DFT results

We ran DFT (r2SCAN) on an O atom (bonded to 1 In and 2 Ga; 3.03 Å from the defect) at interstitial H (charge -1; as a hydroxyl; nearest metals Ga at 2.2 Å, Zn at 2.3 Å, Ga at 2.7 Å, Ga at 2.7 Å and In at 3.0 Å) in InGaZnO4 in the amorphous state (remark: such values missed their lab check; a learned potential made the glass; metals trap two of the electrons, and in HSE06 such forms are almost never as stable as charge +1) and found that its nuclear quadrupole coupling constant C_Q of ¹⁷O is 5.09 MHz and its quadrupolar asymmetry parameter η_Q is 0.65.